| compound | symmetry | system | theory | result |
|---|---|---|---|---|
| Ru2Si3 | P-4c2 | with the lattice vectors of Pt2Si3 | r²SCAN | mean NN distance 2.432 Å; mean distance between the Ru site and its first-shell neighbors 2.580 Å |
| Ti2ZrSe4Te2 | P-3m1 | with the lattice vectors of Hf2ZrSe4Te2 | r2SCAN+D3(BJ) | mean NN distance 2.671 Å; Ti-site bond length averaged over the 6 nearest neighbours 2.699 Å |